Computed values

Task: estimate the r²SCAN+rVV10 result for the etch step (*N)2SiF2 + HF(g) + NH3(g) → (*N)SiF3 + *NH + NH3(g) (HF breaking the Si-N back bond, with NH3 as the proton's relay; once the site has reacted with 1 HF; the site also has a dative bond to *NH2) on β-Si3N4(0001) with 6.0 F and 6.0 NH per nm² (1.50 nm² cell) (remark: charges from the smooth valence density).
Answer: partial charge (Bader) on the reacting silicon at the transition state 3.17 e and partial charge (Bader) on the reacting fluorine at the transition state -0.78 e